Formula, System, Functional, Remark, Result
gas-phase reaction W(CO)5(py) → W(CO)4(py) + CO, py: pyridine, ωB97M(2)//PBE0-D3(BJ), this method missed its lab check, "bond dissociation enthalpy, ΔH_298 177.1 kJ/mol"
the gas-phase reaction HfH(OMe)3 → Hf(OMe)3 + H, -, ωB97M-V//PBE0-D3(BJ), not checked against measurements, "bond dissociation enthalpy, ΔH_298 339.3 kJ/mol; ΔrG (298 K, 1 bar) 295 kJ/mol; ΔrG (500 K, 1 bar) 264 kJ/mol; ΔrG (700 K, 1 bar) 233 kJ/mol"
gas-phase reaction Ti(OMe)3(OiPr) → Ti(OMe)2(OiPr) + OMe, -, ωB97M-V//PBE0-D3(BJ), "not checked against measurements; unsure, as CCSD(T) disagrees", "bond dissociation enthalpy, ΔH_298 372.6 kJ/mol; ΔrG (298 K, 1 bar) 316 kJ/mol; ΔrG (500 K, 1 bar) 275 kJ/mol; ΔrG (700 K, 1 bar) 234 kJ/mol"
gas-phase reaction Te(OEt)2 → Te(OEt) + OEt, -, ωB97M(2)//PBE0-D3(BJ), not checked against measurements, "bond dissociation enthalpy, ΔH_298 242.9 kJ/mol"
gas-phase reaction Zr(MeCp)(OiPr)3 → Zr(MeCp)(OiPr)2 + OiPr, -, r2SCAN-D4//PBE0-D3(BJ), not checked against measurements, "bond dissociation enthalpy, ΔH_298 432.6 kJ/mol"
gas-phase reaction In(acnac) → In + acnac, acnac: 4-methylamino-3-penten-2-onato, r2SCAN-D4//PBE0-D3(BJ), not checked against measurements; spin-orbit coupling is treated only roughly, "bond dissociation enthalpy, ΔH_298 342.3 kJ/mol"
gas-phase reaction SiH3(OiPr) → SiH2(OiPr) + H, -, PBE0-D3(BJ), -, "bond dissociation enthalpy, ΔH_298 364.3 kJ/mol; entropy change of the reaction at 298 K and 1 bar 116 J/(mol K)"
the gas-phase reaction Co(acac)(CO)2 → Co(CO)2 + acac, acac: acetylacetonato, ωB97M(2)//PBE0-D3(BJ), not checked against measurements; far from the other functionals; a ground state's spin is unsure, "bond dissociation enthalpy, ΔH_298 312.1 kJ/mol"
the gas-phase reaction CoI3 → CoI2 + I, -, PBE0-D3(BJ), a ground state's spin is unsure; spin-orbit coupling is treated only roughly, "bond dissociation enthalpy, ΔH_298 90.9 kJ/mol; entropy change of the reaction at 298 K and 1 bar 103 J/(mol K)"
gas-phase reaction SnMe2(OH)2 → SnMe2(OH) + OH, -, ωB97M-V//PBE0-D3(BJ), not checked against measurements, "bond dissociation enthalpy, ΔH_298 396.4 kJ/mol; ΔrG (298 K, 1 bar) 350 kJ/mol; ΔrG (500 K, 1 bar) 317 kJ/mol; ΔrG (700 K, 1 bar) 285 kJ/mol"
gas-phase reaction GeCl3(NH2) → GeCl2(NH2) + Cl, -, CCSD(T)//PBE0-D3(BJ), -, "bond dissociation enthalpy, ΔH_298 378.3 kJ/mol"
gas-phase reaction Si(NMe2)3(NiPr2) → Si(NMe2)3 + NiPr2, -, r2SCAN-D4//PBE0-D3(BJ), not checked against measurements, "bond dissociation enthalpy, ΔH_298 348.7 kJ/mol"